Sb₂₉Se₃₃S₃₈ glass
functional: r2SCAN+rVV10
remark: a learned potential made the glass
volumetric mass density: 4.30 g/cc